When the etch step (*Si)2(*SiH)CH + H(g) → (*Si)(*SiH)CH2 + *Si• (H• breaking the C-Si back bond, from the C side; C in place of the reacting Si atom) on dimerized Si(100)-(2×1) with one terminal Si-H bond per dimer atom (1.18 nm² cell) is calculated with r2SCAN+rVV10, the ZPE(product) − ZPE(separated reactants) is 0.27 eV.
When Pd(i) in GaAl7N8 (Cm, monoclinic) (an ordered alloy) is calculated with DD-RSH-CAM (remark: a lower state may be missing; not converged with the cell's size; less sure for a partly filled d or f shell; this method missed its lab check), the (0/+) defect level above the top of the valence band is 2.40 eV, the (0/+) defect level below the bottom of the conduction band is 3.59 eV, the (2-/0) defect level above the top of the valence band is 5.54 eV and the (2-/0) defect level below the bottom of the conduction band is 0.45 eV.